First-principles data

transition-state theory on optB88-vdW//r²SCAN+rVV10 (no better than guessing on published processes) run on bare Cu(111) versus amorphous SiO2 with 4.1 OH per nm², initial uptake of methoxo(methyl)bis(methylcyclopentadienyl)hafnium after the inhibitor acetylacetone (enol) (100 Pa; a full layer wherever it stays), precursor at 10 Pa (remark: r2SCAN+rVV10 missed its lab check on sticking probabilities; first steps on ideal surfaces, not a film's selectivity; one patch of a glass that a learned potential made; the limits are for a further step that takes 1 s or no time; the reference surface relaxed to a lower form; the slab has a lower form; this approach missed its lab check on selectivity; uptake on Cu(111) may be too low) finished: lower bound on the orders of magnitude by which uptake is faster on Cu(111) than on SiO2 at 150 °C = -10.3, lower bound on the orders of magnitude by which uptake is faster on Cu(111) than on SiO2 at 250 °C = -9.7, lower bound on the orders of magnitude by which uptake is faster on Cu(111) than on SiO2 at 350 °C = -9.2, upper end of the range of log10(rate on Cu(111) / rate on SiO2) for uptake at 150 °C = -2.1, upper end of the range of log10(rate on Cu(111) / rate on SiO2) for uptake at 250 °C = -3.1, upper end of the range of log10(rate on Cu(111) / rate on SiO2) for uptake at 350 °C = -3.6